Calculated properties

- the reaction NH3* → NH2* + H* on Ru(10-15): RPBE//rev-vdW-DF2 forward activation barrier from the adsorbed reactant 0.94 eV, E$_{TS}$ − E(gas-phase reactant) 0.09 eV
- SiH$_3$Cl* → SiH$_3$* + Cl* on Mo(110): RPBE//rev-vdW-DF2 (remark: it probably has a faster way to split; the saddle is mainly another motion than the bond's breaking) forward activation barrier from the adsorbed reactant 0.37 eV, E$_{TS}$ − E(gas-phase reactant) -1.45 eV